DFT results

We ran PBEsol on HfPdCoGa (space group F-43m) and found that its elastic stiffness c12 is 173.0 GPa, its elastic stiffness c44 is 53.26 GPa, its largest local magnetic moment (spin contribution) is 0.300 Bohr magnetons, its ν_VRH is 0.430, its aggregate compressional wave velocity V_P is 4.262 km s⁻¹ and its v_t (polycrystal) is 1.489 km s⁻¹.